{"formula": "Li2CsSb", "sg": "Pmmn", "xc": "GGA-PBEsol", "calculated E_gap [eV]": 0.88}
{"formula": "ordered Sn0.25Ge0.5625Si0.1875", "sg": "P1", "case": "P on the Ge site (site 7 of 9), on 1 of 18 sublattice sites", "xc": "r²SCAN", "unit cell dimension a [Å]": 4.117, "b [Å]": 7.200, "lattice parameter c [Å]": 14.10, "average distance from the dopant site to its 4 nearest neighbors [Å]": 2.508, "atomic volume change ΔΩ/Ω_0 [%]": -0.058}
{"formula": "GaZn2Y(10-10) surface", "sg": "P63/mmc", "case": "slab thickness = 7.4 Å", "xc": "GGA-PBEsol", "surface energy [J/m^2]": 1.44}
{"formula": "CSiO4", "sg": "P21", "case": "Al substituting for C, 1 in 4", "xc": "GGA-PBEsol", "remark": "doubtful: two programs disagree under PBEsol", "energy of substitution [eV]": -4.22}
{"formula": "Au3AgCs6I2", "sg": "C2", "xc": "HSE", "calculated E_gap [eV]": 2.33}
{"formula": "AlSnBa2", "sg": "Cm", "xc": "PET-OMat-S (machine-learned potential)", "V/N [Å3/atom]": 43.3}
{"formula": "W5Ta2(0001) surface", "sg": "R-3m", "case": "slab thickness = 6.4 Å", "xc": "LDA", "density of states within about 0.2 eV of the Fermi energy [states/eV per atom]": 1.055}
{"formula": "TiMnSb", "sg": "P4/nmm", "case": "(100) surface, 4.1 Å film", "xc": "r²SCAN", "density of states within about 0.2 eV of the Fermi energy [states/eV per atom]": 1.036}
{"formula": "shandite-type Tl2Pd3S2", "case": "Cd on the Tl site (8-fold site), on 1 of 8 sublattice sites", "xc": "GGA-PBEsol", "density of states within about 0.4 eV of the Fermi energy [states/eV per atom]": 0.476}
{"formula": "Ta3Mo", "sg": "Imma", "xc": "HSE", "remark": "doubtful: it includes the strain energy of another functional's geometry", "formation energy per atom [eV per atom]": -0.08}
{"formula": "NbGeAs", "sg": "P4/nmm", "xc": "r²SCAN", "unit cell dimension a [Å]": 3.586, "lattice parameter c [Å]": 7.945}
{"formula": "FeNi(100) surface", "sg": "P4/nmm", "case": "slab thickness = 3.7 Å", "xc": "r²SCAN", "net spin moment [μB/atom]": 1.92}
{"formula": "Mo3V4(0001) surface", "sg": "R-3m", "case": "slab thickness = 6.2 Å", "xc": "HSE", "E_vac − E_F [eV]": 3.69}
{"formula": "NiSrBaSbO6", "sg": "F-43m", "xc": "LDA", "V/N [Å3/atom]": 11.9}
{"formula": "Pd3Pt3Mo(0001) surface", "sg": "P63/m", "case": "slab thickness = 9.0 Å", "xc": "vdW-DF-cx", "density of states within about 0.2 eV of the Fermi energy [states/eV per atom]": 0.946}
{"formula": "PuTe", "sg": "Fm-3m", "experiment": "a = 6.183 Å (NaCl type), density 10.33 g/cm³ (NaCl type, from X-ray cell)", "xc": "GGA-PBEsol", "unit cell dimension a [Å]": 6.172, "ρ_calc [g/cc]": 10.50, "mean distance to the closest neighbouring atom [Å]": 3.086, "closest atom–atom distance [Å]": 3.086}